## In2GaP3 in I-4m2, at 4 GPa
PBEsol results
lowest zone-centre optic mode frequency (negative when imaginary): 56.06 1/cm
average lattice thermal conductivity at room temperature: 31.78 W/m-K
κL perpendicular to c at room temperature: 35.29 W/m-K
average lattice thermal conductivity of the isotopically pure crystal at room temperature: 32.35 W/m-K

## RuPtO4 in Cmmm, at 2 GPa
HSE06 results
remark: doubtful: the run may have ended in a false, metastable or unconverged electronic or spin state
lowest zone-centre optic mode frequency (negative when imaginary): -1303 1/cm

## CaCuAl4Ge2 in R-3m
r2SCAN results
lowest zone-centre optic mode frequency (negative when imaginary): 87.72 1/cm

## antiperovskite Sr3SnO in Pm-3m, -0.8% uniaxial strain along [001]
optPBE-vdW results
lowest zone-centre optic mode frequency (negative when imaginary): 80.83 1/cm

## YGe2 in P6/mmm
HSE06 results
lowest zone-centre optic mode frequency (negative when imaginary): 57.89 1/cm

## CaCuZn2 in R3m
HSE06 results
lowest zone-centre optic mode frequency (negative when imaginary): 69.80 1/cm

## HfNi2Si2 in I4/mmm, at 5 GPa
r2SCAN results
lowest zone-centre optic mode frequency (negative when imaginary): 147.8 1/cm

## 2H-BaNiO3 in P63/mmc, -2% uniaxial strain along [0001]
PBEsol results
lowest zone-centre optic mode frequency (negative when imaginary): 33.71 1/cm